{"formula": "KFeInF₆", "sg": "C2/c", "xc": "r2SCAN+U", "volume [Å³ per atom]": 17}
{"formula": "Ca₂MgCu₃Sn₄", "sg": "P4̄m2", "xc": "r2SCAN meta-GGA", "volume [Å³ per atom]": 22}